In the lab, Ta2O5 (phase not stated) shows an electron affinity of 3.2 eV. Within PBEsol, the (110) face of Ta2O5 in Cmmm (t_film = 11.1 Å) is found to have an electron affinity of 4.23 eV.

Within PBEsol, the (110) surface of MgIn in P4/mmm (13.9 Å film) is found to have a work function of 3.97 eV.

Within r²SCAN, InSn3 in I4/mmm is found to have a calculated band gap of 0.00 eV.

Within PBEsol, the (100) face of In3P2Sb in I-4m2 (t_film = 4.3 Å) is found to have a mean distance to the nearest neighbour of 2.533 Å, a distance between the film's outermost nuclei of 4.736 Å and a shortest distance between two atoms of 2.472 Å.

Neutral Y on the Nb site in NbYB4 in Pmmm (pure-element reservoirs, 24-atom supercell) was studied in LDA (remark: doubtful: it includes the strain energy of another functional's geometry), where its formation energy equals 0.55 eV.

Experiment gives bulk ZrO2 (tetragonal, P42/nmc) a band gap of 5.8 eV. The (100) face of t-ZrO2 (t_film = 3.6 Å) was studied in HSEsol, where its calculated band gap equals 5.11 eV.

Within LDA, ordered Al0.5In1.5O3 in R3 is found to have a volume of 11.3 Å³ per atom.

Within PET-OMat-S+D3(BJ) (machine-learned potential), AlGaInN3 in Cm is found to have a formation energy of -0.67 eV per atom.